Calculated properties

CoPS3 (cobalt phosphorus trisulfide) [C2/m, monoclinic] by r2SCAN meta-GGA → sound velocity, longitudinal 4.09 km s⁻¹, transverse speed of sound 2.39 km s⁻¹, Debye temperature θD 223 K
tetragonal zinc phosphide by SCAN → sound velocity, longitudinal 5.24 km s⁻¹, transverse speed of sound 2.88 km s⁻¹, Debye temperature θD 363 K; vs experiment: longitudinal speed of sound = 5290 m/s (polycrystal, ultrasonic), transverse speed of sound = 2501 m/s (polycrystal, ultrasonic), Debye temperature = 320 K (tetragonal)